Ba3NiPuO6 (R-3c) was studied in DFT (r2SCAN), where its average volume per atom equals 16.2 Å3/atom.

RbVCl3 (rubidium vanadium chloride) (P63/mmc, no. 194) (transition: Néel) was studied in r2SCAN+U fit to orders, mean field, where its T_N^MF (total-energy mapping) equals 486 K.

YB12 (Fm-3m) (compare: mixture) was studied in PBEsol against the same mixture, where its energy above the competing phase assemblage at the GGA-PBEsol level equals -21 meV per atom.

KAg(CO3)F (Pmc21, no. 26) was studied in DFT (PBEsol), where its computed band-gap energy equals 0.00 eV.